Simulation summary

r2SCAN+U gives the (001) surface of Ca3Ni4Mn(SO4)8 [C2/m] a surface energy of 0.6 J/m2.

r²SCAN gives Zn7Tl24GeCl40(110) [I-4m2] (remark: perhaps lowered by a distortion) a surface energy of 0.1 J/m2.

r²SCAN predicts that Cr12MnBa17S36(2-10) [P1] (remark: may be polar) has a surface energy of 0.6 J/m2.

r²SCAN predicts that Zn3Gd(001) [Pnma] has a surface energy of 1.3 J/m2.

r2SCAN+rVV10 predicts that the (11-3) surface of CuIn3Sb2Te2 [Cm] has a surface energy of 0.5 J/m2.

r²SCAN gives ordered Hf0.5Zr0.5N(110) [P4/mmm] a surface energy of 1.6 J/m2.

r2SCAN+rVV10 predicts that Bi2TeSe2(01-18) [R3m] has a surface energy of 0.4 J/m2.

r²SCAN predicts that the (11-20) surface of Ti3MnCo4 [R-3m] has a surface energy of 2.5 J/m2.

r²SCAN predicts that MoNb(111) [Pm-3m] has a surface energy of 3.0 J/m2.

r²SCAN gives InMg8(211) [I4/mmm] a surface energy of 0.7 J/m2.

r²SCAN gives the (10-12) surface of Hf3SnC2 [P63/mmc] a surface energy of 2.1 J/m2.

r²SCAN gives In8CuY7Te16(001) [Cm] a surface energy of 0.1 J/m2.